Computed values

Compound  System  Theory  Remark  Result
H adatom on Ru(10-15) with 1.2 1,3-cyclohexadiene molecules per nm² preadsorbed  1.69 nm² cell, chd: 1,3-cyclohexadiene  r²SCAN+rVV10//rev-vdW-DF2  the same calculation in rev-vdW-DF2 missed its lab check on clean surfaces  ΔE$_{f}$ (vs. H$_{2}$(g)) -0.75 eV
c-CCHCH(O)CHCH/Ir(100)  -  rev-vdW-DF2  this method missed its lab check  energy of formation from H$_{2}$O(g), CH$_{4}$(g) and H$_{2}$(g) 4.90 eV
interstitial H near the interface of Al2O3 on As-terminated GaAs(001)  7.3 Å into the GaAs from interface 2, the lower As-terminated (001) face of GaAs against Al2O3, bonded to 1 As + 1 Ga at charge +1, bonded to 1 Ga at charge -1, Fermi level at the VBM of GaAs, against H2 molecules  r²SCAN  one site in one model; not checked against measurements  formation energy (q = +1) 0.94 eV; formation energy (q = 0) 1.73 eV
Al(CH$_{3}$)$_{2}$ClI adsorbate on Al/Cu-terminated θ-phase CuAl$_{2}$(101)  -  RPBE//rev-vdW-DF2  the same calculation in rev-vdW-DF2 missed its lab check  formation energy with Al(s), CH$_{4}$(g), HCl(g), HI(g) and H$_{2}$(g) as reference species -1.19 eV
vacant O site in amorphous In–Ga–Mg oxide (In:Ga:Mg = 1:1:1)  mean over sites, Fermi level at the conduction band minimum, against ½O2  HSE06 (relaxed in HSE06)  a learned potential made the glass; not checked against measurements; at some sites another trap is over 1 eV lower  defect formation energy, q = 0 3.67 eV
O vacancy near the interface of amorphous HfO$_{2}$ on single-layer WSe$_{2}$  3.2 Å into the amorphous HfO2 from interface 1, at a site bonded to 3 Hf, Fermi level at the VBM of monolayer WSe2, against O2 molecules  r²SCAN+rVV10  one site in one model; a nearby site is lower; a lower state of another sort isn't counted; the defect moves or rebonds away from this site; a lower structure may be missing; not checked against measurements  formation energy (q = +2) 3.53 eV
near-interface H interstitial in the o-Hf$_{0.5}$Zr$_{0.5}$O$_{2}$(100)/a-Al$_{2}$O$_{3}$ stack  0.2 Å into the orthorhombic Hf0.5Zr0.5O2 from interface 2, bonded to 1 O at charge +1, bonded to 1 Al at charge -1, Fermi level at the VBM of orthorhombic Hf0.5Zr0.5O2, against H2 molecules  r²SCAN  one site in one model; not checked against measurements  formation energy (q = +1) -2.11 eV
Ga_Al near the Al$_{2}$O$_{3}$/GaN(0001) interface  4.9 Å into the amorphous Al2O3 from interface 2, the N face, (000-1), of GaN against Al2O3, at a site bonded to 5 O, Fermi level at the VBM of GaN, against α-Ga and fcc Al  HISS  one site in one model; includes a wider rearrangement of the stack; a hybrid's energy for a metal is a doubtful reference; not checked against measurements  formation energy (q = -1) 8.97 eV
Ge on Si's site near the interface of SiO2 on Si0.75Ge0.25(001) strained to Si  1.6 Å into the amorphous SiO2 from interface 2, at a site bonded to 4 O, Fermi level at the VBM of Si0.75Ge0.25, against Ge and Si  HISS  one site in one model; not checked against measurements  formation energy (q = 0) 3.90 eV
NH2 adsorbed on Rh(111) precovered with 1.3 hfac per nm²  1.57 nm² cell, hfac: hexafluoroacetylacetonate  RPBE//rev-vdW-DF2  the same calculation in rev-vdW-DF2 missed its lab check on clean surfaces  formation energy relative to NH$_{3}$(g) and H$_{2}$(g) -0.02 eV
CHNH adsorbed on Al-terminated Ni2Al3(10-11)  -  optB88-vdW//rev-vdW-DF2  the same calculation in rev-vdW-DF2 missed its lab check  energy of formation from CH$_{4}$(g), NH$_{3}$(g) and H$_{2}$(g) -0.01 eV
HfHCpCl2 adsorbed on Hf/N-terminated HfN(100)  -  optB88-vdW//rev-vdW-DF2  the same calculation in rev-vdW-DF2 missed its lab check  formation energy referenced to solid Hf and gas-phase CH$_{4}$, HCl and H$_{2}$ -2.07 eV
tmm adsorbed on Al/Ru-terminated RuAl(110)  tmm: trimethylenemethane  RPBE//rev-vdW-DF2  the same calculation in rev-vdW-DF2 missed its lab check  formation energy relative to CH$_{4}$(g) and H$_{2}$(g) 4.23 eV
oxygen vacancy in amorphous mixed In–Ti oxide, metal ratio In:Ti = 5:1  mean over 4 sites with 4 In around the O site, Fermi level at the conduction band minimum, against ½O2  HSE  a learned potential made the glass; not checked against measurements; single trapped electrons weren't searched, and may be lower in hybrids; some of its traps are shallow in r2SCAN, and may ionise in a larger cell  defect formation energy, q = 0 3.10 eV
interstitial O$_{2}$ molecule in a-GaZnO with Ga:Zn = 1:2  at a site beside a void where it rests at charge 0 as a triplet O2 molecule, with O bonded to Zn at 2.46 Å, and O bonded to Zn at 2.36 Å, Fermi level at the conduction band minimum, against O2 gas  HSE  a learned potential made the glass; not checked against measurements, and a related check on crystals missed; without dispersion; one site in one model  defect formation energy, q = 0 0.82 eV; defect formation energy, q = -1 -0.40 eV; defect formation energy, q = -2 -1.05 eV
near-interface V_O in an Al$_{2}$O$_{3}$/SiO$_{2}$/Si(001) heterostructure  1.4 Å into the amorphous SiO2 from interface 4, the lower (001) face of Si against SiO2, at a site bonded to 2 Si, Fermi level at the VBM of Si, against O2 molecules  HSE  one site in one model; not checked against measurements  formation energy (q = +1) 6.42 eV; formation energy (q = 0) 5.87 eV; formation energy (q = -1) 7.38 eV
self-trapped holes (a peroxide at charge +2) in amorphous Ga-Zn oxide (Ga:Zn = 2:1)  mean over sites at the top of the valence band, Fermi level at the conduction band minimum, against the perfect film  r²SCAN  a learned potential made the glass; not checked against measurements, and a related check on crystals missed  defect formation energy, q = +2 4.27 eV
Zn on Al's site near the interface of amorphous Al2O3 on amorphous InGaZnO4  2.0 Å into the amorphous Al2O3 from interface 2, at a site bonded to 4 O, Fermi level at the VBM of amorphous InGaZnO4, against hcp Zn and fcc Al  HISS  one site in one model; not converged with the cell's size; a hybrid's energy for a metal is a doubtful reference; not checked against measurements  formation energy (q = +1) 4.98 eV
interstitial O near the interface of HfO$_{2}$/SiO$_{2}$ on Si(001)  2.0 Å into the amorphous SiO2 from interface 2, the first interface of SiO2 with HfO2, bonded to 2 Hf + 1 Si at charge -2, Fermi level at the VBM of Si, against O2 molecules  r²SCAN  one site in one model; the defect moves or rebonds away from this site; not checked against measurements  formation energy (q = -2) -2.63 eV
In_Si defect near the interface between amorphous SiO$_{2}$ and the amorphous InGaZnO$_{4}$ beneath it  0.9 Å into the amorphous SiO2 from interface 2, at a site bonded to 4 O, Fermi level at the VBM of amorphous InGaZnO4, against tetragonal In and Si  HISS  one site in one model; includes a wider rearrangement of the stack; a hybrid's energy for a metal is a doubtful reference; not checked against measurements  formation energy (q = 0) 5.93 eV; formation energy (q = -1) 7.30 eV
H adatom on Co/Si-terminated CoSi(100) pre-dosed with CH$_{3}$ at 6.8 nm⁻²  1.17 nm² cell  RPBE//rev-vdW-DF2  the same calculation in rev-vdW-DF2 missed its lab check on clean surfaces  ΔE$_{f}$ (vs. H$_{2}$(g)) -0.14 eV; shift in adsorption energy vs. the clean surface (positive if weaker) -0.02 eV
atomic Mo adsorbate on Si-terminated Mo$_{3}$Si(110) with a preadsorbed Si density of 14.8 per nm²  1.35 nm² cell  RPBE//rev-vdW-DF2  the same calculation in rev-vdW-DF2 missed its lab check on clean surfaces; the layer has a lower arrangement that the search missed  formation energy relative to Mo(s) 0.45 eV; shift in adsorption energy vs. the clean surface (positive if weaker) -0.64 eV
missing Si atom near the SiO$_{2}$/4H-SiC(11-20) interface  0.7 Å into the 4H-SiC from interface 1, at a site bonded to 3 C + 1 O, Fermi level at the VBM of 4H-SiC, against Si  HSE  one site in one model; the defect moves or rebonds away from this site; includes a wider rearrangement of the stack; not checked against measurements  formation energy (q = +2) 1.11 eV; formation energy (q = +1) 2.54 eV; formation energy (q = 0) 5.62 eV
Sn on Si's site near the interface of pseudomorphic Si0.75Ge0.25 on Si(001)  2.0 Å into the Si from interface 1, at a site bonded to 4 Si, Fermi level at the VBM of Si0.75Ge0.25, against grey Sn and Si  HISS  one site in one model; a hybrid's energy for a metal is a doubtful reference; not checked against measurements  formation energy (q = 0) 0.54 eV